{"formula": "LiSe2NbO7", "sg": "Cmcm", "xc": "PBE+D3(BJ)", "atomic volume [A^3/atom]": 13}
{"formula": "BaNi2As2", "sg": "C2/m", "case": "+1% biaxial strain in the (001) plane", "xc": "LDA", "DOS within ~0.2 eV of E_F [states/eV per atom]": 0.763}
{"formula": "ScMo2Cr", "sg": "P2/m", "xc": "PBEsol", "minimum distance from Cr to its nearest neighbors [angstrom]": 2.620, "d_max from Cr to its first coordination shell [angstrom]": 2.748}
{"formula": "rhombohedral Ta4C3", "sg": "R3m, No. 160", "xc": "PBE", "ΔE_f [eV/atom]": -0.6}
{"formula": "monoclinic ordered Ge0.5Si0.5O2", "sg": "C2, No. 5", "case": "-1.5% uniaxial deformation along [001]", "xc": "PET-OMat-S (machine-learned potential)", "atomic volume [A^3/atom]": 16}
{"formula": "orthorhombic AlB3Sb2P2", "sg": "Pmm2, No. 25", "xc": "r²SCAN+rVV10", "DOS within ~0.2 eV of E_F [states/eV per atom]": 0.176}
{"formula": "tetragonal Ni6InAs", "sg": "P4/mmm, No. 123", "case": "under biaxial strain of -1% in the (001) plane", "xc": "PBE", "calculated band gap [eV]": 0.0}
{"formula": "Mo2S2TeSe", "sg": "P3m1", "case": "+1% uniaxial strain along [11-20]", "xc": "HSE06@PBE", "calculated band gap [eV]": 0.8}
{"formula": "hexagonal ScAl2Sb3", "sg": "P-6m2, No. 187", "xc": "r2SCAN", "remark": "doubtful: it includes the strain energy of another functional's geometry", "ΔE_f [eV/atom]": -0.3}
{"formula": "cubic ordered Ba0.75Sr0.25Te", "sg": "Pm-3m, No. 221", "case": "+1% uniaxial deformation along [110]", "xc": "PBEsol", "remark": "without LO-TO splitting", "highest-frequency Γ mode without LO–TO splitting [cm⁻¹]": 112}
{"formula": "Mg3CdZn2O6", "sg": "Cm", "case": "+2% biaxial strain in the (001) plane", "xc": "PBE", "d_max from O to its first coordination shell [angstrom]": 2.222, "strain perpendicular to the (001) plane [%]": -2.233}
{"formula": "monoclinic Y2ScBN4", "sg": "P2/m, No. 10", "xc": "GW (G0W0 from PBE)", "remark": "doubtful: the step to a band edge, which was taken from another method's bands, may not hold here", "calculated smallest direct gap [eV]": 0.825}